{"formula": "Hf₃OsAu₂Al intermetallic", "sg": "Cmcm", "xc": "r2SCAN", "net magnetic moment μ [μB per atom]": 0.00}
{"formula": "Y₆Ag₂As₃Te₆", "sg": "P3̄1m", "xc": "a learned potential, on a structure that the potential relaxed and DFT didn't", "volume of the MLFF-optimized structure without DFT optimization [A^3/atom]": 27.96, "MLIP formation energy (MLIP-relaxed structure, no DFT relaxation) [eV per atom]": -1.310, "MLIP energy above competing phases (MLIP-relaxed structure, no DFT relaxation) [meV per atom]": 110}
{"formula": "CdAl3Sb3Te", "sg": "Pmm2", "xc": "HSE06", "calculated minimum direct energy gap [eV]": 1.62, "calculated SOC-corrected band gap [eV]": 1.31}
{"formula": "Ag2CdSnSe4", "sg": "Pc", "xc": "HSE06", "calculated minimum direct energy gap [eV]": 1.00, "calculated SOC-corrected band gap [eV]": 0.91}
{"formula": "SrMg2As2", "sg": "P63/mmc", "xc": "HSE06", "calculated minimum direct energy gap [eV]": 1.98}
{"formula": "zinc iridium sulfide ZnIr₂S₄", "sg": "C2/m", "xc": "r2SCAN", "shear elastic modulus [GPa]": 35, "elastic modulus [GPa]": 95}
{"formula": "Si₈O₁₇", "sg": "Imm2", "xc": "r2SCAN", "mean atomic volume [A^3/atom]": 18.0}
{"formula": "Mg31Pd2Zr15O64", "sg": "Pm", "xc": "HSE06", "calculated bandgap [eV]": 2.43}